First-principles data

Formula & Case & Method & Remark & Isotropic hyperfine parameter a(⁹³Nb) [MHz] & Anisotropic hyperfine constant b of ⁹³Nb (A∥ = a + 2b) [MHz] \\
\hline
monoclinic HfO2 & La–Nb defect pair (La_Hf–Nb_Hf), charge +1, spin 1/2, about C1 symmetry, nucleus: Nb with 7 O at 1.87 to 2.27 Å, part of the defect, 4.62 Å from the atom with the most spin & DD-PBE0 on HSE06 geometries & transition-metal guests' couplings missed their lab check & -0.12 & 0.20 \\